DFT results

PBEsol run on monoclinic CdBiS2Br(010) surface (C2/m), 4.0 Å thick film finished: E_vac − E_CBM = 3.99 eV